Compound; Space group; System; Method; Remark; Surface energy [J/m²]
V2Mo (001); I4/mmm; -; r2SCAN; -; 2.99
SrOs2RhIrB4; P2; (30-1) surface; r2SCAN; -; 1.94
LuBiTe3; Fddd; (111) surface; r2SCAN; -; 0.21
Nd3Th4N7 (12-32); R3; -; PBEsol; -; 1.16
polonium dioxide (110); Pa-3; -; r2SCAN; -; 0.45
Zn4Te3S; Pmc21; (100) surface; r2SCAN; -; 0.29
KTlGa2Te3 (11-1); C2/m; -; r²SCAN+rVV10; -; 0.35
Sc3In3Te4I4 (11-20); R3m; -; r²SCAN+rVV10; -; 0.10
TiSi3C4 (11-20); P3m1; -; r2SCAN; -; 2.34
Sr2Bi2ZnTi3O12; Cmm2; (110) surface; r2SCAN; -; 1.01
Hf2ZrB4 (010); Immm; -; r2SCAN; -; 2.11
K3CuSn4; Pmmn; (010) surface; r2SCAN; -; 0.25
BiSnSbO6 (0001); P312; -; r2SCAN; -; 0.71
vanadium dioxide (111); Pbcn; -; r2SCAN; -; 0.85
hafnia (102); Pnma; -; r2SCAN; -; 0.95
Ca3AlO (110); Pm-3m; -; PBEsol; -; 0.87
Li2AuAlAs2 (112); I-42d; -; r2SCAN; -; 0.54
ZnIn4ON4 (510); Cmc21; -; r²SCAN+rVV10; -; 1.54
Co3Ni12Ga (211); Im-3m; -; r2SCAN; -; 2.40
calcite-type scandium borate (10-17); R-3c; -; r2SCAN; -; 1.21
germanium monoselenide (01-15); R3m; -; r2SCAN; -; 0.18
ordered Mg0.5Hg0.5SnP2 (100); I-4; -; r²SCAN+rVV10; -; 0.80
Zr3GeO8 (112); I-42m; -; r2SCAN; -; 1.52
Ca2BeSiF2; P63/mmc; (0001) surface; r2SCAN; -; 0.48
ordered In0.5Ga0.5Se (10-17); P63mc; -; r²SCAN+rVV10; may be polar; 0.64
NaGaGeAs2 (0001); R3m; -; r²SCAN+rVV10; may be polar; 0.57
SrLaC4 (010); Imma; -; r2SCAN; -; 0.53
InGaS2; Pnma; (102) surface; r²SCAN+rVV10; -; 0.60
Ti7Ta3C8 (001); Pm; -; PBEsol; -; 2.85
MgAl3As3Te; Pmn21; (010) surface; r2SCAN; -; 0.43
rhombohedral tricalcium silicate (10-14); -; -; r2SCAN; -; 1.16
Nb3W; Immm; (001) surface; r2SCAN; -; 2.55